Computed values

| Formula | Case | Theory | Remark | Mean tilt of the tails from the surface normal [degrees] |
|---|---|---|---|---|
| clean silver (111) surface | ordered monolayer of the phosphonic acid C12H11O3P (R-PO(OH)2 → RPO3H* + ½ H2, R = biphenyl-4-yl), packing density 3.97 molecules/nm², 2 per supercell | rev-vdW-DF2 | this kind of calculation missed its lab check; such tilts were far too large | 35 |